Calculated properties

Task: estimate the r2SCAN meta-GGA result for chalcopyrite MgSiAs$_2$.
Answer: phononic thermal conductivity κ$_{ph}$ parallel to the crystallographic a axis at 300 K from the BTE at the r2SCAN level 21.08 W m⁻¹ K⁻¹, lattice contribution to the thermal conductivity along b at 300 K (Boltzmann transport, r2SCAN meta-GGA) 21.08 W m⁻¹ K⁻¹, r2SCAN BTE lattice thermal conductivity along c at 300 K 21.49 W m⁻¹ K⁻¹, thermal-conductivity-weighted median phonon mean free path at 300 K from r2SCAN BTE calculations 231.9 nm, isotropic average of the lattice thermal conductivity tensor at 300 K without isotopic disorder (phonon Boltzmann equation, r2SCAN meta-GGA) 21.46 W m⁻¹ K⁻¹ and relative weight of four-phonon processes in the scattering of heat-conducting phonons at 300 K (r2SCAN Boltzmann transport) 10.0 %

Q: What does r2SCAN meta-GGA give for ordered Mg$_{0.4}$Hg$_{0.2}$Zn$_{0.4}$Se (I$\bar{4}$m2)?
A: The phononic thermal conductivity κ$_{ph}$ parallel to the crystallographic a axis at 300 K from the BTE at the r2SCAN level is 3.20 W m⁻¹ K⁻¹, the lattice contribution to the thermal conductivity along b at 300 K (Boltzmann transport, r2SCAN meta-GGA) is 3.20 W m⁻¹ K⁻¹, the r2SCAN BTE lattice thermal conductivity along c at 300 K is 1.17 W m⁻¹ K⁻¹, the thermal-conductivity-weighted median phonon mean free path at 300 K from r2SCAN BTE calculations is 14.4 nm, the isotropic average of the lattice thermal conductivity tensor at 300 K without isotopic disorder (phonon Boltzmann equation, r2SCAN meta-GGA) is 2.62 W m⁻¹ K⁻¹ and the relative weight of four-phonon processes in the scattering of heat-conducting phonons at 300 K (r2SCAN Boltzmann transport) is 24.8 %.

Q: What does r2SCAN meta-GGA give for CsAl(SeO$_4$)$_2$ (P$\bar{3}$)?
A: The phononic thermal conductivity κ$_{ph}$ parallel to the crystallographic a axis at 300 K from the BTE at the r2SCAN level is 2.71 W m⁻¹ K⁻¹, the lattice contribution to the thermal conductivity along b at 300 K (Boltzmann transport, r2SCAN meta-GGA) is 2.71 W m⁻¹ K⁻¹, the r2SCAN BTE lattice thermal conductivity along c at 300 K is 0.95 W m⁻¹ K⁻¹, the thermal-conductivity-weighted median phonon mean free path at 300 K from r2SCAN BTE calculations is 6.4 nm, the isotropic average of the lattice thermal conductivity tensor at 300 K without isotopic disorder (phonon Boltzmann equation, r2SCAN meta-GGA) is 2.13 W m⁻¹ K⁻¹ and the relative weight of four-phonon processes in the scattering of heat-conducting phonons at 300 K (r2SCAN Boltzmann transport) is 13.0 %.

Q: What does r2SCAN meta-GGA give for LaTa3O9 (P21/m)?
A: The phononic thermal conductivity κ$_{ph}$ parallel to the crystallographic a axis at 300 K from the BTE at the r2SCAN level is 1.36 W m⁻¹ K⁻¹, the lattice contribution to the thermal conductivity along b at 300 K (Boltzmann transport, r2SCAN meta-GGA) is 1.81 W m⁻¹ K⁻¹, the r2SCAN BTE lattice thermal conductivity along c at 300 K is 1.43 W m⁻¹ K⁻¹, the thermal-conductivity-weighted median phonon mean free path at 300 K from r2SCAN BTE calculations is 5.3 nm, the isotropic average of the lattice thermal conductivity tensor at 300 K without isotopic disorder (phonon Boltzmann equation, r2SCAN meta-GGA) is 1.51 W m⁻¹ K⁻¹ and the relative weight of four-phonon processes in the scattering of heat-conducting phonons at 300 K (r2SCAN Boltzmann transport) is 16.7 %.

Q: What does r2SCAN+rVV10 give for MgCdTeS (P3m1)?
A: The phononic thermal conductivity κ$_{ph}$ parallel to the crystallographic a axis at 300 K from the BTE at the r2SCAN level is 7.94 W m⁻¹ K⁻¹, the lattice contribution to the thermal conductivity along b at 300 K (Boltzmann transport, r2SCAN meta-GGA) is 7.94 W m⁻¹ K⁻¹, the r2SCAN BTE lattice thermal conductivity along c at 300 K is 4.95 W m⁻¹ K⁻¹, the thermal-conductivity-weighted median phonon mean free path at 300 K from r2SCAN BTE calculations is 24.7 nm, the isotropic average of the lattice thermal conductivity tensor at 300 K without isotopic disorder (phonon Boltzmann equation, r2SCAN meta-GGA) is 7.12 W m⁻¹ K⁻¹ and the relative weight of four-phonon processes in the scattering of heat-conducting phonons at 300 K (r2SCAN Boltzmann transport) is 25.1 %.

Task: estimate the r2SCAN meta-GGA result for Ba$_9$Nb$_2$O(CN$_2$)N$_8$ (P$\bar{1}$).
Answer: phononic thermal conductivity κ$_{ph}$ parallel to the crystallographic a axis at 300 K from the BTE at the r2SCAN level 0.96 W m⁻¹ K⁻¹, lattice contribution to the thermal conductivity along b at 300 K (Boltzmann transport, r2SCAN meta-GGA) 0.86 W m⁻¹ K⁻¹, r2SCAN BTE lattice thermal conductivity along c at 300 K 0.96 W m⁻¹ K⁻¹, thermal-conductivity-weighted median phonon mean free path at 300 K from r2SCAN BTE calculations 14.4 nm, isotropic average of the lattice thermal conductivity tensor at 300 K without isotopic disorder (phonon Boltzmann equation, r2SCAN meta-GGA) 0.92 W m⁻¹ K⁻¹ and relative weight of four-phonon processes in the scattering of heat-conducting phonons at 300 K (r2SCAN Boltzmann transport) 18.1 %

Task: estimate the r2SCAN meta-GGA result for ordered CuGaTe$_{1.5}$S$_{0.5}$ (C2).
Answer: phononic thermal conductivity κ$_{ph}$ parallel to the crystallographic a axis at 300 K from the BTE at the r2SCAN level 7.49 W m⁻¹ K⁻¹, lattice contribution to the thermal conductivity along b at 300 K (Boltzmann transport, r2SCAN meta-GGA) 7.03 W m⁻¹ K⁻¹, r2SCAN BTE lattice thermal conductivity along c at 300 K 7.05 W m⁻¹ K⁻¹, thermal-conductivity-weighted median phonon mean free path at 300 K from r2SCAN BTE calculations 116.3 nm, isotropic average of the lattice thermal conductivity tensor at 300 K without isotopic disorder (phonon Boltzmann equation, r2SCAN meta-GGA) 7.32 W m⁻¹ K⁻¹ and relative weight of four-phonon processes in the scattering of heat-conducting phonons at 300 K (r2SCAN Boltzmann transport) 12.6 %

Task: estimate the r2SCAN+rVV10 result for NaInS$_2$ (R$\bar{3}$m).
Answer: phononic thermal conductivity κ$_{ph}$ parallel to the crystallographic a axis at 300 K from the BTE at the r2SCAN level 3.79 W m⁻¹ K⁻¹, lattice contribution to the thermal conductivity along b at 300 K (Boltzmann transport, r2SCAN meta-GGA) 3.79 W m⁻¹ K⁻¹, r2SCAN BTE lattice thermal conductivity along c at 300 K 2.14 W m⁻¹ K⁻¹, thermal-conductivity-weighted median phonon mean free path at 300 K from r2SCAN BTE calculations 12.2 nm, isotropic average of the lattice thermal conductivity tensor at 300 K without isotopic disorder (phonon Boltzmann equation, r2SCAN meta-GGA) 3.25 W m⁻¹ K⁻¹ and relative weight of four-phonon processes in the scattering of heat-conducting phonons at 300 K (r2SCAN Boltzmann transport) 9.1 %

Q: What does r2SCAN meta-GGA give for MnSbSe$_2$Cl (C2/m) (remark: without scattering by spins)?
A: The phononic thermal conductivity κ$_{ph}$ parallel to the crystallographic a axis at 300 K from the BTE at the r2SCAN level is 0.83 W m⁻¹ K⁻¹, the lattice contribution to the thermal conductivity along b at 300 K (Boltzmann transport, r2SCAN meta-GGA) is 2.20 W m⁻¹ K⁻¹, the r2SCAN BTE lattice thermal conductivity along c at 300 K is 0.81 W m⁻¹ K⁻¹, the isotropic average of the lattice thermal conductivity tensor at 300 K without isotopic disorder (phonon Boltzmann equation, r2SCAN meta-GGA) is 1.28 W m⁻¹ K⁻¹ and the max. principal κ$_L$ (300 K, BTE, r2SCAN) is 2.20 W m⁻¹ K⁻¹.

Q: What does r2SCAN+rVV10 give for Cu2SiS3 (Cmc21)?
A: The phononic thermal conductivity κ$_{ph}$ parallel to the crystallographic a axis at 300 K from the BTE at the r2SCAN level is 6.19 W m⁻¹ K⁻¹, the lattice contribution to the thermal conductivity along b at 300 K (Boltzmann transport, r2SCAN meta-GGA) is 6.15 W m⁻¹ K⁻¹, the r2SCAN BTE lattice thermal conductivity along c at 300 K is 6.97 W m⁻¹ K⁻¹, the thermal-conductivity-weighted median phonon mean free path at 300 K from r2SCAN BTE calculations is 190.7 nm, the isotropic average of the lattice thermal conductivity tensor at 300 K without isotopic disorder (phonon Boltzmann equation, r2SCAN meta-GGA) is 6.47 W m⁻¹ K⁻¹ and the relative weight of four-phonon processes in the scattering of heat-conducting phonons at 300 K (r2SCAN Boltzmann transport) is 15.0 %.
As measured, it has a thermal conductivity of 2.3 W/(m K) (high-temperature form, 300 K).

Q: What does r2SCAN meta-GGA give for rhombohedral LaWN$_3$?
A: The phononic thermal conductivity κ$_{ph}$ parallel to the crystallographic a axis at 300 K from the BTE at the r2SCAN level is 7.80 W m⁻¹ K⁻¹, the lattice contribution to the thermal conductivity along b at 300 K (Boltzmann transport, r2SCAN meta-GGA) is 7.80 W m⁻¹ K⁻¹, the r2SCAN BTE lattice thermal conductivity along c at 300 K is 6.92 W m⁻¹ K⁻¹, the thermal-conductivity-weighted median phonon mean free path at 300 K from r2SCAN BTE calculations is 15.8 nm, the isotropic average of the lattice thermal conductivity tensor at 300 K without isotopic disorder (phonon Boltzmann equation, r2SCAN meta-GGA) is 7.52 W m⁻¹ K⁻¹ and the relative weight of four-phonon processes in the scattering of heat-conducting phonons at 300 K (r2SCAN Boltzmann transport) is 5.9 %.

Q: What does r2SCAN meta-GGA give for CaV$_2$O$_6$ (C2/m)?
A: The phononic thermal conductivity κ$_{ph}$ parallel to the crystallographic a axis at 300 K from the BTE at the r2SCAN level is 2.05 W m⁻¹ K⁻¹, the lattice contribution to the thermal conductivity along b at 300 K (Boltzmann transport, r2SCAN meta-GGA) is 6.68 W m⁻¹ K⁻¹, the r2SCAN BTE lattice thermal conductivity along c at 300 K is 3.47 W m⁻¹ K⁻¹, the thermal-conductivity-weighted median phonon mean free path at 300 K from r2SCAN BTE calculations is 6.0 nm, the isotropic average of the lattice thermal conductivity tensor at 300 K without isotopic disorder (phonon Boltzmann equation, r2SCAN meta-GGA) is 4.02 W m⁻¹ K⁻¹ and the relative weight of four-phonon processes in the scattering of heat-conducting phonons at 300 K (r2SCAN Boltzmann transport) is 22.2 %.

Q: What does r2SCAN meta-GGA give for Zn$_3$BeS$_4$ (R3m)?
A: The phononic thermal conductivity κ$_{ph}$ parallel to the crystallographic a axis at 300 K from the BTE at the r2SCAN level is 19.16 W m⁻¹ K⁻¹, the lattice contribution to the thermal conductivity along b at 300 K (Boltzmann transport, r2SCAN meta-GGA) is 19.16 W m⁻¹ K⁻¹, the r2SCAN BTE lattice thermal conductivity along c at 300 K is 16.74 W m⁻¹ K⁻¹, the thermal-conductivity-weighted median phonon mean free path at 300 K from r2SCAN BTE calculations is 158.2 nm, the isotropic average of the lattice thermal conductivity tensor at 300 K without isotopic disorder (phonon Boltzmann equation, r2SCAN meta-GGA) is 19.62 W m⁻¹ K⁻¹ and the relative weight of four-phonon processes in the scattering of heat-conducting phonons at 300 K (r2SCAN Boltzmann transport) is 11.2 %.

Task: estimate the r2SCAN+rVV10 result for ZnAlAsSe (R3m).
Answer: phononic thermal conductivity κ$_{ph}$ parallel to the crystallographic a axis at 300 K from the BTE at the r2SCAN level 20.52 W m⁻¹ K⁻¹, lattice contribution to the thermal conductivity along b at 300 K (Boltzmann transport, r2SCAN meta-GGA) 20.52 W m⁻¹ K⁻¹, r2SCAN BTE lattice thermal conductivity along c at 300 K 16.62 W m⁻¹ K⁻¹, thermal-conductivity-weighted median phonon mean free path at 300 K from r2SCAN BTE calculations 91.2 nm, isotropic average of the lattice thermal conductivity tensor at 300 K without isotopic disorder (phonon Boltzmann equation, r2SCAN meta-GGA) 20.15 W m⁻¹ K⁻¹ and relative weight of four-phonon processes in the scattering of heat-conducting phonons at 300 K (r2SCAN Boltzmann transport) 12.4 %

Task: estimate the r2SCAN meta-GGA result for Ho$_6$WO$_{12}$ (R$\bar{3}$).
Answer: phononic thermal conductivity κ$_{ph}$ parallel to the crystallographic a axis at 300 K from the BTE at the r2SCAN level 3.85 W m⁻¹ K⁻¹, lattice contribution to the thermal conductivity along b at 300 K (Boltzmann transport, r2SCAN meta-GGA) 3.85 W m⁻¹ K⁻¹, r2SCAN BTE lattice thermal conductivity along c at 300 K 5.07 W m⁻¹ K⁻¹, thermal-conductivity-weighted median phonon mean free path at 300 K from r2SCAN BTE calculations 51.0 nm, isotropic average of the lattice thermal conductivity tensor at 300 K without isotopic disorder (phonon Boltzmann equation, r2SCAN meta-GGA) 4.26 W m⁻¹ K⁻¹ and relative weight of four-phonon processes in the scattering of heat-conducting phonons at 300 K (r2SCAN Boltzmann transport) 9.0 %

Q: What does r2SCAN meta-GGA give for kotoite-type Mg$_3$(BO$_3$)$_2$?
A: The phononic thermal conductivity κ$_{ph}$ parallel to the crystallographic a axis at 300 K from the BTE at the r2SCAN level is 13.63 W m⁻¹ K⁻¹, the lattice contribution to the thermal conductivity along b at 300 K (Boltzmann transport, r2SCAN meta-GGA) is 12.14 W m⁻¹ K⁻¹, the r2SCAN BTE lattice thermal conductivity along c at 300 K is 10.36 W m⁻¹ K⁻¹, the thermal-conductivity-weighted median phonon mean free path at 300 K from r2SCAN BTE calculations is 26.7 nm, the isotropic average of the lattice thermal conductivity tensor at 300 K without isotopic disorder (phonon Boltzmann equation, r2SCAN meta-GGA) is 12.38 W m⁻¹ K⁻¹ and the relative weight of four-phonon processes in the scattering of heat-conducting phonons at 300 K (r2SCAN Boltzmann transport) is 4.7 %.